Computed values

Within optB88-vdW//r2SCAN+rVV10, tetrakis(dimethylamido)hafnium adsorbed on SiC (4H polytype, (0001) surface, one OH bound to each top Si) (0.98 nm² supercell) (remark: not checked against measurements; on the hexagonally stacked one of this polytype's two terraces) is found to have an energy of molecular adsorption, with negative values meaning bound of -1.07 eV.

The (3 -1 1) face of cubic NiAl (space group Pm-3m, #221) (unreconstructed, vicinal to Al-ended (100), second lowest-energy edge termination in PBEsol at midway chemical potentials, whose least coordinated atom is Al with 6 neighbours, stoichiometric) was studied in r2SCAN+rVV10 on rescaled PBEsol geometries (remark: not checked against measurements), where its work function Φ equals 3.93 eV.